Calculated properties

PET-OMat-S (machine-learned potential) gives Zr6AgP2 in P-62m (remark: without LO-TO splitting) an ω_max(Γ) of 279 1/cm.
MACE-MPA-0 (machine-learned potential) gives ScInO3 in P63/mmc (remark: without LO-TO splitting) an ω_max(Γ) of 613 1/cm.
PBEsol gives BaSrPdAg in F-43m (remark: without LO-TO splitting) an ω_max(Γ) of 112 1/cm.
PBEsol gives ordered Sn0.5Ge0.5 in Imm2 (+2.25% [010]/[100] shear strain) (remark: without LO-TO splitting) an ω_max(Γ) of 246 1/cm.
r2SCAN predicts that Ba2Zn2SiSn in P-6m2 (remark: without LO-TO splitting) has an ω_max(Γ) of 225 1/cm.
HSE06 gives InSn in P4/mmm (-1% [100] uniaxial strain) (remark: doubtful: the k-mesh, or the interpolation on it, may be too coarse; without LO-TO splitting) an ω_max(Γ) of 81 1/cm.
PBEsol+SOC gives K2H2Te in C2/c (remark: without LO-TO splitting) an ω_max(Γ) of 4024 1/cm.
PBEsol predicts that Mo2WAl9 in Fmmm (remark: without LO-TO splitting) has an ω_max(Γ) of 420 1/cm.
SevenNet-l3i5 (machine-learned potential) gives MoTi5C4Si2 in P3m1 (remark: without LO-TO splitting) an ω_max(Γ) of 671 1/cm.
r2SCAN gives Sn3SiGe4 in Amm2 (remark: without LO-TO splitting) an ω_max(Γ) of 343 1/cm.
PET-OMAD-S (machine-learned potential) gives Ca2ScSe3 in Immm (remark: without LO-TO splitting) an ω_max(Γ) of 243 1/cm.
PBEsol predicts that ZrRuCu2 in P4/mmm (remark: without LO-TO splitting) has an ω_max(Γ) of 239 1/cm.